Calculated properties

compound & system & method & ⟨d(Hf)⟩ in the domain interior [Å] & avg. Hf bond length, DW region [Å] & average bond distance around Hf in the transition state of domain-wall migration [Å] \\
\hline
180° polarization domain wall on the (010) plane of orthorhombic HfO2 (space group No. 29, Pca2_1) & with the tetragonal pattern kept and the polar layers in register, strained across the polar axis by -3% along a and 0% along b & r2SCAN+rVV10 & 2.129 & 2.201 & 2.163 \\